Calculated properties

the gas-phase ligand exchange WBr5 + GeH4 → WHBr4 + GeH3Br by transition-state theory with Eckart tunneling on PW6B95-D3(BJ)//ωB97X-D3(BJ) (remark: not checked against measurements; strong spin-orbit coupling is left out) => decadic logarithm of the reaction rate constant in cm³ per molecule per second at 100 °C in the high-pressure limit -22.2, decadic logarithm of the reaction rate constant in cm³ per molecule per second at 200 °C in the high-pressure limit -20.5, decadic logarithm of the reaction rate constant in cm³ per molecule per second at 300 °C in the high-pressure limit -19.3, decadic logarithm of the reaction rate constant in cm³ per molecule per second at 400 °C in the high-pressure limit -18.4
gas-phase protolysis MoHCp(CO)3 + HI → MoHI(CO)3 + CpH by transition-state theory with Eckart tunneling on PBE0-D3(BJ)//ωB97X-D3(BJ) (remark: the same calculation in ωB97M-V missed its lab check on rates) => decadic logarithm of the reaction rate constant in cm³ per molecule per second at 100 °C in the high-pressure limit -31.6, decadic logarithm of the reaction rate constant in cm³ per molecule per second at 200 °C in the high-pressure limit -27.8, decadic logarithm of the reaction rate constant in cm³ per molecule per second at 300 °C in the high-pressure limit -25.3, decadic logarithm of the reaction rate constant in cm³ per molecule per second at 400 °C in the high-pressure limit -23.5
Ta(NH2)Cl4 + NH3 → Ta(NH2)2Cl3 + HCl (gas-phase protonolysis) by transition-state theory with Eckart tunneling on PBE0-D3(BJ)//ωB97X-D3(BJ) (remark: the same calculation in ωB97M-V missed its lab check on rates) => decadic logarithm of the reaction rate constant in cm³ per molecule per second at 100 °C in the high-pressure limit -19.9, decadic logarithm of the reaction rate constant in cm³ per molecule per second at 200 °C in the high-pressure limit -18.5, decadic logarithm of the reaction rate constant in cm³ per molecule per second at 300 °C in the high-pressure limit -17.5, decadic logarithm of the reaction rate constant in cm³ per molecule per second at 400 °C in the high-pressure limit -16.8
Ir(CH3O)2F4 + CH3OH → Ir(CH3O)3F3 + HF (gas-phase protonolysis) by transition-state theory with Eckart tunneling on PW6B95-D3(BJ)//ωB97X-D3(BJ) (remark: the same calculation in ωB97M-V missed its lab check on rates; strong spin-orbit coupling is left out) => decadic logarithm of the reaction rate constant in cm³ per molecule per second at 100 °C in the high-pressure limit -30.5, decadic logarithm of the reaction rate constant in cm³ per molecule per second at 200 °C in the high-pressure limit -26.9, decadic logarithm of the reaction rate constant in cm³ per molecule per second at 300 °C in the high-pressure limit -24.5, decadic logarithm of the reaction rate constant in cm³ per molecule per second at 400 °C in the high-pressure limit -22.8
ligand redistribution HfI4(g) + GeH4(g) → HfHI3(g) + GeH3I(g) by transition-state theory with Eckart tunneling on CCSD(T)//ωB97X-D3(BJ) (remark: not checked against measurements; its basis overbinds saddles with such heavy atoms, so the barrier is probably too low) => decadic logarithm of the reaction rate constant in cm³ per molecule per second at 100 °C in the high-pressure limit -30.9, decadic logarithm of the reaction rate constant in cm³ per molecule per second at 200 °C in the high-pressure limit -27.2, decadic logarithm of the reaction rate constant in cm³ per molecule per second at 300 °C in the high-pressure limit -24.7, decadic logarithm of the reaction rate constant in cm³ per molecule per second at 400 °C in the high-pressure limit -23.0
abstraction Zn(CH3)2(g) + O(g) → Zn(CH2)(CH3)(g) + OH(g) by transition-state theory with Eckart tunneling on r²SCAN-D4//ωB97X-D3(BJ) (remark: in ωB97M-V at 300 °C it's limited by collisions, so only an upper bound; overstated, as the saddle lies below the reactants; the pair may be trapped as a complex) => decadic logarithm of the reaction rate constant in cm³ per molecule per second at 100 °C in the high-pressure limit -9.2, decadic logarithm of the reaction rate constant in cm³ per molecule per second at 200 °C in the high-pressure limit -9.2, decadic logarithm of the reaction rate constant in cm³ per molecule per second at 300 °C in the high-pressure limit -9.1, decadic logarithm of the reaction rate constant in cm³ per molecule per second at 400 °C in the high-pressure limit -9.1
ligand redistribution BBr3(g) + Al(C2H5)3(g) → BBr2CH2CH3(g) + Al(C2H5)2Br(g) by transition-state theory with Eckart tunneling on PBE0-D3(BJ)//ωB97X-D3(BJ) (remark: not checked against measurements; overstated, as the saddle lies below the reactants) => decadic logarithm of the reaction rate constant in cm³ per molecule per second at 100 °C in the high-pressure limit -15.1, decadic logarithm of the reaction rate constant in cm³ per molecule per second at 200 °C in the high-pressure limit -15.2, decadic logarithm of the reaction rate constant in cm³ per molecule per second at 300 °C in the high-pressure limit -15.3, decadic logarithm of the reaction rate constant in cm³ per molecule per second at 400 °C in the high-pressure limit -15.3
the gas-phase ligand exchange AlH(CH3)2 + SiH4 → AlH2(CH3) + SiH3CH3 by transition-state theory with Eckart tunneling on CCSD(T)//ωB97X-D3(BJ) (remark: not checked against measurements) => decadic logarithm of the reaction rate constant in cm³ per molecule per second at 100 °C in the high-pressure limit -27.9, decadic logarithm of the reaction rate constant in cm³ per molecule per second at 200 °C in the high-pressure limit -24.9, decadic logarithm of the reaction rate constant in cm³ per molecule per second at 300 °C in the high-pressure limit -22.9, decadic logarithm of the reaction rate constant in cm³ per molecule per second at 400 °C in the high-pressure limit -21.5
the gas-phase protolysis Hf(OH)3I + H2O → Hf(OH)4 + HI by transition-state theory with Eckart tunneling on CCSD(T)//ωB97X-D3(BJ) (remark: the same calculation in ωB97M-V missed its lab check on rates; its basis overbinds saddles with such heavy atoms, so the barrier is probably too low) => decadic logarithm of the reaction rate constant in cm³ per molecule per second at 100 °C in the high-pressure limit -16.8, decadic logarithm of the reaction rate constant in cm³ per molecule per second at 200 °C in the high-pressure limit -16.0, decadic logarithm of the reaction rate constant in cm³ per molecule per second at 300 °C in the high-pressure limit -15.5, decadic logarithm of the reaction rate constant in cm³ per molecule per second at 400 °C in the high-pressure limit -15.1
the gas-phase protolysis Pt(CH3)CpF2 + HF → PtCpF3 + CH4 by transition-state theory with Eckart tunneling on PBE0-D3(BJ)//ωB97X-D3(BJ) (remark: the same calculation in ωB97M-V missed its lab check on rates) => decadic logarithm of the reaction rate constant in cm³ per molecule per second at 100 °C in the high-pressure limit -43.0, decadic logarithm of the reaction rate constant in cm³ per molecule per second at 200 °C in the high-pressure limit -36.6, decadic logarithm of the reaction rate constant in cm³ per molecule per second at 300 °C in the high-pressure limit -32.4, decadic logarithm of the reaction rate constant in cm³ per molecule per second at 400 °C in the high-pressure limit -29.4
the gas-phase protolysis Ti(CH3O)2I2 + CH3OH → Ti(CH3O)3I + HI by transition-state theory with Eckart tunneling on r²SCAN-D4//ωB97X-D3(BJ) (remark: the same calculation in ωB97M-V missed its lab check on rates) => decadic logarithm of the reaction rate constant in cm³ per molecule per second at 100 °C in the high-pressure limit -12.8, decadic logarithm of the reaction rate constant in cm³ per molecule per second at 200 °C in the high-pressure limit -13.2, decadic logarithm of the reaction rate constant in cm³ per molecule per second at 300 °C in the high-pressure limit -13.5, decadic logarithm of the reaction rate constant in cm³ per molecule per second at 400 °C in the high-pressure limit -13.6
the gas-phase protolysis Rh(hfac)(CO)2 + HCl → RhCl(CO)2 + Hhfac, Hhfac: hexafluoroacetylacetone (enol), hfac: hexafluoroacetylacetonate by transition-state theory with Eckart tunneling on PW6B95-D3(BJ)//ωB97X-D3(BJ) (remark: the same calculation in ωB97M-V missed its lab check on rates) => decadic logarithm of the reaction rate constant in cm³ per molecule per second at 100 °C in the high-pressure limit -21.1, decadic logarithm of the reaction rate constant in cm³ per molecule per second at 200 °C in the high-pressure limit -19.3, decadic logarithm of the reaction rate constant in cm³ per molecule per second at 300 °C in the high-pressure limit -18.1, decadic logarithm of the reaction rate constant in cm³ per molecule per second at 400 °C in the high-pressure limit -17.3
ligand redistribution WOF4(g) + SiCl(CH3)3(g) → WOClF3(g) + SiF(CH3)3(g) by transition-state theory with Eckart tunneling on PBE0-D3(BJ)//ωB97X-D3(BJ) (remark: not checked against measurements) => decadic logarithm of the reaction rate constant in cm³ per molecule per second at 100 °C in the high-pressure limit -24.3, decadic logarithm of the reaction rate constant in cm³ per molecule per second at 200 °C in the high-pressure limit -22.4, decadic logarithm of the reaction rate constant in cm³ per molecule per second at 300 °C in the high-pressure limit -21.1, decadic logarithm of the reaction rate constant in cm³ per molecule per second at 400 °C in the high-pressure limit -20.2
gas-phase ligand metathesis of dicarbonyl(cyclopentadienyl)ethylruthenium with TiCl4 giving dicarbonylchloro(cyclopentadienyl)ruthenium and Ti(C2H5)Cl3 by transition-state theory with Eckart tunneling on PW6B95-D3(BJ)//ωB97X-D3(BJ) (remark: not checked against measurements) => decadic logarithm of the reaction rate constant in cm³ per molecule per second at 100 °C in the high-pressure limit -32.1, decadic logarithm of the reaction rate constant in cm³ per molecule per second at 200 °C in the high-pressure limit -28.5, decadic logarithm of the reaction rate constant in cm³ per molecule per second at 300 °C in the high-pressure limit -26.2, decadic logarithm of the reaction rate constant in cm³ per molecule per second at 400 °C in the high-pressure limit -24.6
Rh(CO)2 + GeH3Cl abstraction channel of the gas-phase RhCl(CO)2 + GeH3 reaction by transition-state theory with Eckart tunneling on r²SCAN-D4//ωB97X-D3(BJ) (remark: not checked against measurements; in ωB97M-V at 300 °C it's limited by collisions, so only an upper bound; overstated, as the saddle lies below the reactants) => decadic logarithm of the reaction rate constant in cm³ per molecule per second at 100 °C in the high-pressure limit -9.8, decadic logarithm of the reaction rate constant in cm³ per molecule per second at 200 °C in the high-pressure limit -9.8, decadic logarithm of the reaction rate constant in cm³ per molecule per second at 300 °C in the high-pressure limit -9.8, decadic logarithm of the reaction rate constant in cm³ per molecule per second at 400 °C in the high-pressure limit -9.8